Q³ α-cristobalite SiO2(101) surface (4.9 SiOH nm⁻²), band of the symmetric C-H stretch of CH3 bonded to O (2 modes per cell) at the reacting site after the step O-H* + SiPh(OMe)3 → O-SiPh(OMe)2* + MeOH, 1.6 nm² cell | PBEsol (remark: the product may have lower forms) | average length of the stretching bonds: 1.103 angstrom